r²SCAN+rVV10 run on bare Pt(111) slab, C atom (in C2H5; bonded to 2 H and C, and to Pt of the surface; one of 2 alike) of the adsorbed product of the step ZnEt* → Zn* + Et* (earlier: ZnEt2 dissociates at its bond to Et), θ = 0.94 nm⁻² (remark: the program warned about the relaxation's electronic state; the product may have lower forms) finished: d(C–H) = 1.09 Å, internuclear distance of the carbon-carbon bond = 1.51 Å, distance from adsorbate C to the bonded surface Pt atom = 2.07 Å, height relative to the topmost heavy atom of the surface before adsorption = 2.3 Å
r²SCAN+rVV10 run on (0001)-oriented wurtzite-phase ZnO, surface-hydroxylated to 5.6 bridging OH groups/nm², C atom (in C2H7O3Sn; bonded to 3 H and O; one of 2 alike) of the adsorbed product of the step O-Sn(OMe)3* + H2O → O-Sn(OH)(OMe)2* + MeOH (earlier: Sn(OMe)4 monomer binds at O-H and loses OMe as MeOH), θ = 0.92 nm⁻² (remark: the slab has an unscreened polarization field; the product may have lower forms) finished: d(C–H) = 1.10 Å, d(C–O) = 1.40 Å, height relative to the topmost heavy atom of the surface before adsorption = 2.0 Å
r²SCAN+rVV10 run on α-cristobalite SiO2(101) with 4.9 Q³ silanols/nm², C atom (in C8H19MoN2S; bonded to 3 H and C; one of 6 alike) of the adsorbed product of the step O-Mo(NtBu)2(NMe2)* + H2S → O-Mo(NtBu)2(SH)* + HNMe2 (earlier: Mo(NtBu)2(NMe2)2 binds at O-H and loses NMe2 as HNMe2), θ = 0.61 nm⁻² (remark: the product may have lower forms) finished: d(C–H) = 1.09 Å, internuclear distance of the carbon-carbon bond = 1.53 Å, height relative to the topmost heavy atom of the surface before adsorption = 3.0 Å
r²SCAN+rVV10 run on Cl-terminated Si(100)-(2×1) (one Cl per dimer atom), C atom (in CH2; bonded to 2 H, and to 2 Si of the surface) of reacted CH2 (inserted into a surface Si-Si bond), θ = 0.85 nm⁻² (remark: other products may be lower) finished: d(C–H) = 1.10 Å, distance from adsorbate C to the bonded surface Si atom = 1.86 Å, height relative to the topmost heavy atom of the surface before adsorption = -0.9 Å
r²SCAN+rVV10 run on pristine monoclinic ZrO2(001), C atom (in C2H5S; bonded to 3 H and C) of reacted EtSH (split into C2H5S (on Zr) and H (on O)), θ = 0.93 nm⁻² (remark: the surface is metastable, as it has a lower form; other products may be lower) finished: d(C–H) = 1.09 Å, internuclear distance of the carbon-carbon bond = 1.52 Å, height relative to the topmost heavy atom of the surface before adsorption = 3.0 Å
r²SCAN+rVV10 run on bare W(110) slab, C atom (bonded to 3 H and C; one of 3 alike) of intact adsorbed NEt3, θ = 0.88 nm⁻² finished: d(C–H) = 1.09 Å, internuclear distance of the carbon-carbon bond = 1.52 Å, height relative to the topmost heavy atom of the surface before adsorption = 4.4 Å
r²SCAN+rVV10 run on bare Cu(111) slab, C atom (bonded to 2 H and 2 C; one of 2 alike) of intact adsorbed (di-sec-butylamino)silane, θ = 1.14 nm⁻² finished: d(C–H) = 1.10 Å, shortest C–C bond = 1.52 Å, max. C-C bond distance = 1.53 Å, height relative to the topmost heavy atom of the surface before adsorption = 3.3 Å
r²SCAN+rVV10 run on hydroxyl-covered MgO(111) bearing 13.1 bridge-bonded OH per nm², C atom (in C5H5MgO3; bonded to H, 2 C and Mg) of the adsorbed product of the step O-Mg(C5H5)* + O3 → O-Mg(C5H5O3)* (earlier: MgCp2 binds at O-H and loses Cp as CpH), θ = 1.09 nm⁻² (remark: the product may have lower forms) finished: d(C–H) = 1.09 Å, shortest C–C bond = 1.46 Å, max. C-C bond distance = 1.52 Å, d(C–Mg) = 2.19 Å, height relative to the topmost heavy atom of the surface before adsorption = 3.3 Å
r²SCAN+rVV10 run on amorphous InGaZnO4 with 6.9 OH per nm², C atom (in C6H14O2Ti; bonded to H, O and 2 C; one of 2 alike) of the adsorbed product of the step O-H* + O-Ti(OiPr)3* → (O)2Ti(OiPr)2* + iPrOH (earlier: Ti(OiPr)4 binds at O-H and loses OiPr as iPrOH), coverage 0.86 per nm² (remark: one small patch, and a learned potential made the glass; the surface is metastable, as it has a lower form; the product may have lower forms) finished: d(C–H) = 1.10 Å, d(C–O) = 1.42 Å, internuclear distance of the carbon-carbon bond = 1.52 Å, height relative to the topmost heavy atom of the surface before adsorption = 3.1 Å
r²SCAN+rVV10 run on (0001) surface of β-Si3N4 with NH2 and NH coverages of 6.0 and 6.0 nm⁻², C atom (in a molecule with no bond to the surface; bonded to 3 H and Hf) of intact adsorbed Hf(MeCp)2Me(OMe), θ = 0.67 nm⁻² finished: d(C–H) = 1.09 Å, d(C–Hf) = 2.25 Å, height relative to the topmost heavy atom of the surface before adsorption = 6.2 Å
r²SCAN+rVV10 run on surface-fluorinated (-111)-oriented monoclinic HfO2 (fluorine areal density 18.3 nm⁻²), C atom (bonded to 3 H and S) of intact adsorbed MeSH, θ = 0.76 nm⁻² (remark: the surface is metastable, as it has a lower form; a bond of the surface opens) finished: d(C–H) = 1.09 Å, d(C–S) = 1.82 Å, height relative to the topmost heavy atom of the surface before adsorption = 1.3 Å
r²SCAN+rVV10 run on bare Al(111), C atom (bonded to 3 H and C; one of 4 alike) of intact adsorbed Si(OEt)4, coverage 0.91 per nm² finished: d(C–H) = 1.09 Å, internuclear distance of the carbon-carbon bond = 1.51 Å, height relative to the topmost heavy atom of the surface before adsorption = 5.0 Å
r²SCAN+rVV10 run on amorphous Al2O3 with 7.2 OH per nm², C atom (in C12H31MoN4; bonded to 3 H and C; one of 6 alike) of reacted Mo(NtBu)2(NMe2)2 (turned into C12H31MoN4 (with H from the slab, on O)), coverage 0.45 per nm² (remark: one small patch, and a learned potential made the glass; the surface is metastable, as it has a lower form; other products may be lower) finished: d(C–H) = 1.09 Å, internuclear distance of the carbon-carbon bond = 1.53 Å, height relative to the topmost heavy atom of the surface before adsorption = 4.3 Å
r²SCAN+rVV10 run on bare Si0.5Ge0.5(100), with buckled dimers (p(2×2)), C atom (bonded to 3 H and C; one of 2 alike) of intact adsorbed iPrOH, coverage 0.82 per nm² (remark: one random arrangement of the alloy) finished: d(C–H) = 1.09 Å, internuclear distance of the carbon-carbon bond = 1.50 Å, height relative to the topmost heavy atom of the surface before adsorption = 1.9 Å
r²SCAN+rVV10 run on hydroxylated anatase TiO2(001) slab with 4.7 terminally bound OH per nm² of surface, C atom (in C7H18NSi, which has no bond to the surface; bonded to 3 H and Si; C-Si 1.85 Å; one of 2 alike) of reacted trimethyl(pyrrolidino)silane (turned into C7H18NSi (with H from the slab, with no bond to the surface)), θ = 0.78 nm⁻² (remark: the real surface's full reconstruction is left out; other products may be lower) finished: d(C–H) = 1.09 Å, height relative to the topmost heavy atom of the surface before adsorption = 2.8 Å
r²SCAN+rVV10 run on 4H-SiC(0001) with a monolayer of OH (one on each top Si site), C atom (in CHF2; bonded to H and 2 F, and to O of the surface) of reacted CF2 (turned into CHF2 (with H from the slab, on O)), θ = 1.02 nm⁻² (remark: an idealized termination; other products may be lower) finished: d(C–H) = 1.09 Å, minimum bond distance r_min(C–F) = 1.36 Å, largest bond length d(C–F) = 1.38 Å, distance from adsorbate C to the bonded surface O atom = 1.34 Å, height relative to the topmost heavy atom of the surface before adsorption = 1.2 Å